First-principles data

compound & space group & case & functional & result \\
\hline
Se4 Sn1 Zr1 & #11 & 2D sheet, 1 layer & PET-OMAD-S+D3(BJ) (machine-learned potential) & cleaving energy 0.63 J/m2 \\
Co4 Ge4 Zr3 & #12 & nickel replacing cobalt, 1 in 12 & MACE-MPA-0 (machine-learned potential) & substitution energy -0.31 eV \\
Ge4 Zr5 & #193 & hafnium replacing zirconium (7-fold site), 1 in 20 & r2SCAN & a 8.323 angstrom; cell length c 5.713 angstrom; average bond length at the dopant site (7 nearest neighbors) 2.844 angstrom; relative change in mean atomic volume -0.204 % \\
Al1 Cl6 Cs2 Rb1 & #225 & barium replacing rubidium, 1 in 4 & LDA & theoretical largest gap near E$_{F}$ 4.168 eV; theoretical highest occupied to lowest unoccupied eigenvalue gap 0.000 eV \\